DFT results

Task: estimate the HSE06 ΔSCF on r2SCAN geometries result for the (P_Ge + In_Ge) complex in diamond-cubic germanium (Fd-3m, No. 227) (at the measured lattice, charge 0, atom: Ge with 1 P at 2.39 Å and 3 Ge at 2.45 to 2.47 Å, 2.4 Å from the defect) (remark: such values missed their lab check; one k-point can split like atoms by about 0.3 eV).
Answer: core-level Ge 2p binding-energy shift (relative to the perfect crystal) 0.39 eV

Q: What does PBEsol ΔSCF on HSE06 geometries give for a Ge atom (bonded to 3 Si at 2.38 to 2.41 Å and 1 Ge at 2.43 Å; 4.8 Å from the defect's centre; 6.2 Å into the Si0.75Ge0.25 from the interface) at interstitial H (charge -1; 8.7 Å into the Si0.75Ge0.25 from the interface) in a stack of SiO2 on (001)-oriented Si0.75Ge0.25 strained to match the silicon lattice (remark: atoms' shifts narrowly missed their lab check; one small model of the interface; the alloy is an ordered stand-in)?
A: The core-level Ge 2p binding-energy shift (relative to the same atom without the defect) is -0.33 eV, the initial-state part of the Ge 2p shift (relative to the same atom without the defect) is -0.32 eV and the final-state (screening) part of the Ge 2p shift (relative to the same atom without the defect) is -0.01 eV.

Task: estimate the r2SCAN ΔSCF on HSE06 geometries result for a Ge atom (bonded to 3 Si at 2.38 to 2.44 Å; 2.1 Å from the defect's centre; 3.1 Å into the Si0.75Ge0.25 from the Si0.75Ge0.25/SiO2 interface at the channel's upper face) at a Si vacancy (charge -2; 1.7 Å into the Si0.75Ge0.25 from the Si0.75Ge0.25/SiO2 interface at the channel's upper face) in a stack of HfO2/SiO2 on Si0.75Ge0.25(001) strained to Si (remark: atoms' shifts narrowly missed their lab check; one small model of the interface; the alloy is an ordered stand-in; atoms move off their sites).
Answer: core-level Ge 2p binding-energy shift (relative to the mean line inside the Si0.75Ge0.25 without the defect) -1.38 eV

Q: What does PBEsol ΔSCF on r2SCAN geometries give for the (V_O + Ge_Y) complex in cubic yttrium sesquioxide (charge -1, on the Y site with 6 O at 2.25 to 2.33 Å, atom: Ge with 2 O at 1.91 to 1.92 Å and 2 Y at 3.00 to 3.01 Å, part of the defect) (remark: such values missed their lab check)?
A: The core-level Ge 2p binding-energy shift (relative to Ge on Y's site at charge +1) is -2.58 eV.